Simulation summary

TiMoAl2 [Pmmm]
functional: r²SCAN
volume: 15 Å³/atom

MoCu6 [P-1]
functional: r²SCAN
volume: 12 Å³/atom

Sc4Se5 [I4/m]
functional: r2SCAN+rVV10
volume: 22 Å³/atom

FeAsTe [P21/c]
functional: r²SCAN
volume: 19 Å³/atom

MnFeF5 [P21/c]
functional: r2SCAN+U
volume: 13 Å³/atom

Mg4(BH4)(BO3)2F [C2]
functional: r2SCAN+rVV10
volume: 14 Å³/atom

Mo3S7 [P-1]
functional: r2SCAN+rVV10
volume: 19 Å³/atom

CsRuO4(O2)Cl [P-1]
functional: r²SCAN
volume: 25 Å³/atom

Cs3MnI6 [P21/c]
functional: r2SCAN+U+rVV10
volume: 47 Å³/atom

NdBiPtO6 [P321], no spin
functional: r2SCAN+rVV10
volume: 14 Å³/atom

NbOF [R-3]
functional: r²SCAN
volume: 13 Å³/atom

MgZrAs2Se6 [P21/c]
functional: r2SCAN+rVV10
volume: 24 Å³/atom